Simulation summary

1. ScTi2Ru3 (P4/mmm), Au substituting for Ru (next to 6 Ru and 8 Ti), 1 in 12: HSE06 (remark: doubtful) density of states within about 0.4 eV of the Fermi energy 0.203 states/eV per atom
2. CoNi (P2/m): PET-OMat-S (machine-learned potential) mean atomic volume 10.8 Å³/atom
3. Cu$_{5}$Pd$_{3}$ (Cmmm), neutral copper vacancy (VCu) (site 2 of 3), 32-atom cell, Cu-rich: HSE06 (remark: doubtful: it includes the strain energy of another functional's geometry) E$_{form}$ 1.25 eV
4. BiSrBaF$_{2}$ (I4mm), (100) facet, 8.2 Å film: LDA (remark: doubtful) density of states within about 0.2 eV of the Fermi energy 0.343 states/eV per atom
5. Au$_{2}$PdTi (Pmmn): rev-vdW-DF2 density of states within about 0.2 eV of the Fermi energy 0.647 states/eV per atom
6. GaRu$_{8}$V$_{4}$Si$_{3}$ (Pmmm): MACE-MPA-0 (machine-learned potential) ΔH$_{f}$ -0.49 eV/atom
7. MnZr$_{6}$Si$_{2}$ (P-62m), bismuth atom occupying a silicon lattice site (BiSi), 16.7% Bi: HSE06 (remark: doubtful: the cells may differ in a second way, such as a distortion that only some of them made, so their differences needn't come from the stated change) density of states within about 0.4 eV of the Fermi energy 0.597 states/eV per atom
8. CsAuS (Cmcm), (100) surface, 10.4 Å film: TM VBM depth below vacuum 4.05 eV
9. V4Rh4Co (I4/mmm), Au substituting for Rh, 1 in 12: HISS density of states within about 0.4 eV of the Fermi energy 0.458 states/eV per atom
10. CoSc$_{2}$SiGe (C2/m): LDA (remark: doubtful: it includes the strain energy of another functional's geometry) ΔH$_{f}$ -0.89 eV/atom
11. Ta$_{3}$Ba$_{4}$LiO$_{12}$ (Im-3m), neutral oxygen vacancy (VO) (6-fold site), 40-atom cell: DD-PBE0 theoretical widest gap in the density of states around E$_{F}$ 2.237 eV, theoretical highest occupied to lowest unoccupied eigenvalue gap 1.665 eV
12. SrAu2SnS4 (I222), (010) surface, 11.4 Å film: PBEsol theoretical energy band gap 1.20 eV
13. KIBr$_{2}$ (R-3m): PBEsol C11 8.14 GPa, C12 6.72 GPa, C13 8.52 GPa, C33 21.78 GPa, C44 0.17 GPa
14. enargite-type copper selenophosphate, tin atom occupying a copper lattice site (SnCu) (site 1 of 2), 1 in 12: SevenNet-0 (machine-learned potential) substitution energy 0.18 eV
15. GaRhLa (P4/nmm): WC (remark: doubtful: it includes the strain energy of another functional's geometry) ΔH$_{f}$ -0.75 eV/atom
16. L12 AlPt$_{3}$, sodium atom occupying an aluminum lattice site (NaAl), 1 in 8: PET-OMat-S (machine-learned potential) substitution energy 2.44 eV